BiSc4Se3 [I4/mmm, No. 139]; GGA-PBEsol; bulk modulus B0: 81 GPa
NiSn8 [P-62m, No. 189]; PET-OMat-S (machine-learned potential); bulk modulus B0: 41 GPa
FeGeMn [Pmmn, No. 59]; GGA-PBEsol; bulk modulus B0: 162 GPa
InN2Sc [R-3m, No. 166]; GGA-PBEsol; bulk modulus B0: 196 GPa
Al3As3In2P2 [Imm2, No. 44]; PET-MAD-S 1.6 (machine-learned potential); bulk modulus B0: 67 GPa
K2LiP [Cmcm, No. 63]; GGA-PBEsol; bulk modulus B0: 19 GPa
PdSc3 [Cmcm, No. 63]; PET-OMat-S (machine-learned potential); bulk modulus B0: 66 GPa
Ga2SSe2 [Cc, No. 9]; r²SCAN; bulk modulus B0: 35 GPa